First-principles data

| Crystal | Symmetry | System | Functional | Remark | Result |
|---|---|---|---|---|---|
| Pt3Al5 | No. 12 | - | r2SCAN | - | formation energy per atom -0.7 eV/atom |
| TaZr4W5 | No. 123 | - | LAK | doubtful: it includes the strain energy of another functional's geometry | formation energy per atom 0.3 eV/atom |
| ScFe2CoC | No. 123 | - | PBEsol | - | formation energy per atom -0.3 eV/atom |
| BaMnNiAs2 | No. 119 | spins up-up-down | PBEsol | - | electronic DOS in a window of about ±0.4 eV centered on the Fermi energy 0.779 states/eV per atom; spin polarization ratio near the Fermi energy 6.09 %; maximum site-projected spin moment 2.710 Bohr magnetons |